Simulation summary

PBE0-D3(BJ) run on gas-phase reaction WI → W + I finished: initial-state W-I bond length for the ligand that is lost = 2.604 Å, total Wiberg-Mayer bond index to the leaving ligand = 1.07, relaxed force constant of the bond that breaks = 179 N/m, Q_Bader(L), L = leaving ligand, reactant geometry = -0.46 e, vertical electronic dissociation energy (unrelaxed fragments) = 301 kJ mol⁻¹